First-principles data

At the HSE06 hybrid DFT level, Ca₂TaWO₆ (space group P2₁/c, #14) shows a calculated Eg^dir of 2.00 eV.